{"formula": "orthorhombic ordered Ba0.5Sr0.5In3", "sg": "Pmm2", "xc": "DFT (r2SCAN)", "plasma energy ħω_p [eV]": 4.42, "Fermi-surface rms average of vF [×10⁵ m/s]": 7.97, "ρλ [×10⁻¹⁶ Ω m²]": 21.8, "plasma frequency along the direction where it is lowest [eV]": 1.59, "maximum plasma frequency [eV]": 5.83, "ρ0λ along the best axis [×10⁻¹⁶ Ω m²]": 14.4}